Computed values

* Hf2Co3GeSi3 (space group Amm2): GGA-PBE formation energy -0.47 eV/atom
* tetradymite-type Sb2SeTe2: rVV10 formation energy -0.18 eV/atom